C<sub>4</sub>H<sub>4</sub>S<sub>2</sub> in P2<sub>1</sub> by HLE17 (remark: doubtful) => average electron effective mass 7.68 mₑ
CaZrSe3 in Pnma, on the lattice of SrZrSe3 by DFT (PBEsol) (remark: doubtful: the gap is so narrow that the bands may be inverted) => average electron effective mass 0.67 mₑ
Hg<sub>2</sub>ZnMg<sub>3</sub>S<sub>4</sub>Se<sub>2</sub> in P1 by HSE06 hybrid DFT => average electron effective mass 0.21 mₑ
CO<sub>2</sub> phase III, at a pressure of 6 GPa by mBJ => average electron effective mass 1.40 mₑ
Ag<sub>2</sub>SiS<sub>3</sub> in P2<sub>1</sub>/c, under uniaxial strain of +2% in the [010] direction by DFT (PBEsol) => average electron effective mass 0.23 mₑ
AlO (aluminum oxide) in Imm2, cell parameters taken from GaO by HSE12s => average electron effective mass 0.75 mₑ
ZnAu<sub>2</sub>SiSe<sub>2</sub>Te<sub>2</sub> in C2 by PBEsol+U => average electron effective mass 0.24 mₑ
SrP2PtO6 in R-3m by r2SCAN meta-GGA (remark: doubtful) => average electron effective mass 0.89 mₑ
Ca<sub>3</sub>V<sub>2</sub>O<sub>8</sub> (calcium vanadium oxide) in C2, cell parameters taken from Sr<sub>3</sub>V<sub>2</sub>O<sub>8</sub> by r2SCAN meta-GGA => average electron effective mass 2.67 mₑ
GaCuSiTe<sub>4</sub> in I-4 by WC => average electron effective mass 0.38 mₑ
SrPbH2O2ClBr in P3m1, +1.6% uniaxial strain along [11-20] by GLLB-SC => average electron effective mass 0.61 mₑ
GaAlFe<sub>2</sub>K<sub>2</sub>H<sub>12</sub> in C2, under biaxial strain of -1.5% in the (001) plane by r2SCAN meta-GGA => average electron effective mass 1.37 mₑ
C14H9I in Pnma, at 1.5 GPa by rVV10 (remark: doubtful) => average electron effective mass 1.40 mₑ
C8H18N2Se4 in C2/m by r²SCAN+D3(BJ)-ATM => average electron effective mass 1.44 mₑ
C<sub>3</sub>H<sub>9</sub>BrSn in P2<sub>1</sub>/m by rVV10 (remark: doubtful) => average electron effective mass 0.58 mₑ
Mg<sub>3</sub>Cd<sub>2</sub>S<sub>3</sub>Se<sub>2</sub> in Imm2, +1.6% equibiaxial strain in (010), other strain components zero by DFT (PBEsol) => average electron effective mass 0.18 mₑ
CaOF in C2/m by optPBE-vdW => average electron effective mass 1.58 mₑ
WMoO6 in R3m, -1% biaxial strain in the (0001) plane by mTASK => average electron effective mass 0.81 mₑ
Cd<sub>6</sub>TiO<sub>8</sub> (cadmium titanium oxide) in Fm-3m, at a pressure of 6 GPa by DFT (PBEsol) (remark: doubtful: the gap is so narrow that the bands may be inverted) => average electron effective mass 0.20 mₑ
Cd6ZnS2Se5 in R3m, -2.4% biaxial strain in the (0001) plane by DFT (PBEsol) => average electron effective mass 0.07 mₑ
fcc Ar, under biaxial strain of -0.8% in the (111) plane by GLLB-SC => average electron effective mass 0.64 mₑ [measured: unstrained Ar (solid, Fm-3m): electron mass = 0.5 m_e (from Wannier series of Xe impurity, impurity exciton spectra)]
MgLaLuO4 in Aem2 by DFT (PBEsol) => average electron effective mass 1.24 mₑ
TaYMgBaO<sub>6</sub> in F-43m by DFT (PBEsol) => average electron effective mass 0.65 mₑ
Rb<sub>2</sub>PdH<sub>6</sub> (rubidium palladium hydride) in Fm-3m by DFT (PBEsol) => average electron effective mass 0.71 mₑ
Y<sub>3</sub>GaO<sub>6</sub> (yttrium gallium oxide) in Cmc2<sub>1</sub>, uniaxial ε_[100] = +2.4%, ε<sub>⊥</sub> = 0 by DFT (PBEsol) => average electron effective mass 0.45 mₑ
C2As2F12N2Te4 in P21/c, at 2 GPa by rVV10 => average electron effective mass 1.20 mₑ
elpasolite ScNaCs<sub>2</sub>Cl<sub>6</sub>, under biaxial strain of +1% in the (001) plane by r2SCAN meta-GGA (remark: doubtful: the result may have an error that comes from the set-up or the analysis) => average electron effective mass 3.23 mₑ
Na<sub>2</sub>Li<sub>2</sub>CaBi<sub>2</sub> intermetallic in R-3m by r²SCAN+SOC => average electron effective mass 0.06 mₑ
RhSr<sub>3</sub>C<sub>3</sub>P<sub>2</sub>N in Pm by HSE06 hybrid DFT => average electron effective mass 1.94 mₑ
Cd3ZnSe2Te2 in R3m by DFT-LDA (remark: doubtful: the gap is so narrow that the bands may be inverted) => average electron effective mass 0.05 mₑ
NaAu<sub>3</sub>ZrTe<sub>4</sub> (sodium gold zirconium telluride) in P-42m, under biaxial strain of -3.6% in the (100) plane by r²SCAN+SOC => average electron effective mass 0.68 mₑ
Mg<sub>2</sub>HfTiN<sub>4</sub> (magnesium hafnium titanium nitride) in P-1, P-1 site ordering by r²SCAN-L (remark: doubtful: the cells may differ in a second way, such as a distortion that only some of them made, so their differences needn't come from the stated change) => average electron effective mass 0.47 mₑ